Simulation summary

Compound; Case; Method; Remark; Vertical transition level relative to the Si valence band maximum, q = -1 → 0 [eV]; Reorganisation energy released in charge state 0 after vertical charge transition from -1 [eV]; ΔQ (0/-1) [amu^½ Å]
N vacancy close to the Si(001)/Si2N2O interface; d = 2.6 Å from interface 2 into a-Si2N2O, local coordination 3 × Si; HSE06; "one site in one model; one charge is only metastable; the defect moves or rebonds away from this site; a lower state of another sort isn't counted; this method missed its lab check; includes rebonding"; 0.32; 1.08; 3.3